Computed values

Crystal, System, Functional, Result
reactant complex (RC) of the protolysis HfI4(g) + CH3OH(g) → Hf(CH3O)I3(g) + HI(g), spin-zero state, ωB97X-D3(BJ), d(H–I) for the bond formed by the reaction 2.77 Å; H-I Mayer bond order (bond formed by the reaction) 0.04
the transition state of the gas-phase protolysis TiI4 + HCl → TiClI3 + HI, singlet path, ωB97X-D3(BJ), length of the forming H–I bond 1.80 Å; Mayer bond order between the bond-forming H and I atoms 0.57
transition state for conversion of SiH2I2 and HCOOH into SiH2IOCHO and HI by homogeneous vapor-phase protonolysis, reaction path with spin multiplicity 1, ωB97X-D3(BJ), length of the forming H–I bond 2.34 Å; Mayer bond order between the bond-forming H and I atoms 0.21
TS of the silylation TiI4(g) + SiH4(g) → Ti(SiH3)I3(g) + HI(g), reaction path with spin multiplicity 1, ωB97X-D3(BJ), length of the forming H–I bond 1.65 Å; Mayer bond order between the bond-forming H and I atoms 0.76